DFT results

We ran the RPA on parting layers (on PBEsol's orbitals, with r2SCAN+rVV10's spacing and relaxation) on Na2Mg(SO3)2·2H2O [P-1, triclinic] and found that its exfoliation energy in the random phase approximation is 24.8 meV/Å².
When Mn5Ge3 [P63/mcm] is calculated with r2SCAN, the E_form of the lowest-energy stoichiometric antisite pair is 1.94 eV.
We ran r2SCAN on CaMnO3 [R-3, rhombohedral] and found that its volumetric mass density is 4.14 g/cm³, its ΔE vs. competing phases is 56 meV atom⁻¹ and its cohesive energy Ec is 5.34 eV atom⁻¹.
We ran r2SCAN on Hf20Ag3BeSn12 [P-31m] and found that its magnetic moment is 0.00 μB/atom.
We ran r2SCAN+rVV10 on Y3SbTe2 [P-3m1, trigonal] and found that its volumetric mass density is 6.11 g/cm³, its ΔE vs. competing phases is 16 meV atom⁻¹, its cohesive energy Ec is 5.00 eV atom⁻¹ and its D(EF) is 0.48 per eV per atom.
When a neutral Ag vacancy defect in Ag3AsS4 [Pmn2_1, orthorhombic] (Ag-rich limit) is calculated with r2SCAN+rVV10, the energy of formation is 0.80 eV.
We ran r2SCAN on the (021) face of Fe5Pd [Cmmm, orthorhombic] and found that its γ_surf is 2.30 J/m^2.
When the (10-10) surface of Lu2In [P63/mmc] is calculated with r2SCAN, the γ_surf is 1.18 J/m^2.
We ran HSE06 with spin-orbit coupling where it matters, averaged at 300 K, over all directions on In3AlP4 [P-43m, cubic] and found that its HSE06 mean hole effective mass mh* is 0.68 m0.
We ran r2SCAN on the (11-20) face of La8Ti7Sb8SiO48 [P312, trigonal] and found that its γ_surf is 2.02 J/m^2.
When Pb2Bi2Po2S3 [P-3m1, trigonal] is calculated with optB86b-vdW, the atomic volume is 30.0 Å3/atom.
We ran r2SCAN on the (114) face of ScPt2In7 [I4/mmm, tetragonal] and found that its work function Φ is 4.18 eV.
When MgZnTi2O6 [R3, rhombohedral] is calculated with HSE06, the magnetic moment is 0.00 μB/atom.
When Ti6Co7Ga16 [I4/mmm, tetragonal] is calculated with r2SCAN, the volumetric mass density is 7.52 g/cm³, the ΔE vs. competing phases is 67 meV atom⁻¹, the cohesive energy Ec is 4.02 eV atom⁻¹ and the D(EF) is 0.50 per eV per atom.
When Nb2SnC MAX phase is calculated with r2SCAN, the volumetric mass density is 8.26 g/cm³, the ΔE vs. competing phases is -34 meV atom⁻¹, the cohesive energy Ec is 6.40 eV atom⁻¹ and the D(EF) is 0.41 per eV per atom. In the lab, it shows a density of 8.4 g/cm³.
We ran r2SCAN on the (301) face of CrPd8 [I4/mmm, tetragonal] and found that its work function Φ is 5.06 eV.
When Ruddlesden-Popper Ba2SnO4 [I4/mmm] is calculated with G0W0 from r2SCAN, before the exciton, the calculated G0W0 band gap without excitonic effects is 4.79 eV.
We ran r2SCAN on KNa2GdBr6 [P2_1, monoclinic] (remark: the magnetic order is undecided) and found that its magnetic moment is 0.70 μB/atom.
When the (201) face of Sc3VN4 [Cmmm, orthorhombic] (slab: large) is calculated with learned potential, on a structure that it relaxed and DFT didn't, the E_ads(H) from an ML potential on its own relaxed geometry without DFT relaxation is -0.13 eV, the E_ads(N) from an ML potential on its own relaxed geometry without DFT relaxation is 1.21 eV and the MLIP-predicted adsorption energy difference (H minus N) at the MLIP-optimized geometry without DFT reoptimization is -1.346 eV.
When Mn on Bi's site in Bi4As2Se3 [P-3m1] is calculated with r2SCAN+rVV10, against HSE06's band edges, the acceptor transition level relative to the valence band maximum is 0.18 eV and the min(ET − EV, EC − ET) for the deepest defect level is 0.18 eV.
We ran r2SCAN+DMFT at 600 K with a fixed double counting on Ni3Cu [I4/mmm, tetragonal] (double counting: fixed, kelvin: 600) and found that its relative DMFT spectral weight of the magnetic ions at the poorer gap edge (taken as 0 for no gap or a gap set by a wide band) is 0.00 %.
When a native O interstitial in YCoW2O8 [P1, triclinic] is calculated with r2SCAN+U, the O binding energy (one added atom) is 1.71 eV and the partial atomic volume of a single added O atom is 17.5 Å³.
We ran r2SCAN+rVV10 on MgHfO3 [R3c] and found that its magnetic moment is 0.00 μB/atom.
We ran r2SCAN on Zn3BeTe4 [I-42m, tetragonal] and found that its atomic volume is 27.0 Å3/atom.
When the (11-22) surface of Co2SbO6 [P-31m] is calculated with r2SCAN+rVV10, the γ_surf is 1.65 J/m^2.
We ran r2SCAN on the (110) surface of Ta3Si [P42/n] and found that its γ_surf is 2.43 J/m^2.
We ran r2SCAN on La2Ir2Cu [Immm] and found that its volumetric mass density is 11.27 g/cm³, its ΔE vs. competing phases is 32 meV atom⁻¹, its cohesive energy Ec is 5.82 eV atom⁻¹ and its D(EF) is 0.56 per eV per atom.
We ran r2SCAN on Cs2SeS [P2_1/c, monoclinic] and found that its heat of formation is -1.11 eV atom⁻¹.
We ran derived from HSE06, and from the study of doping limits (r2SCAN+rVV10, against HSE06's band edges) on Cd4ZnTe5 [R3m, rhombohedral] and found that its energy span from the hole-doping limit to the electron-doping limit is 2.00 eV.
When the (210) face of CuRhSnS4 [P4_122, tetragonal] is calculated with r2SCAN, the γ_surf is 0.80 J/m^2.
When Gd2Mo3O12 [C2/c, monoclinic] is calculated with r2SCAN+U (remark: the magnetic order is undecided), the magnetic moment is 0.82 μB/atom.
We ran HSE06 on CaSiTeO6 [P312] and found that its calculated smallest direct gap is 5.91 eV, its volumetric mass density is 4.55 g/cm³ and its ΔE vs. competing phases is 14 meV atom⁻¹.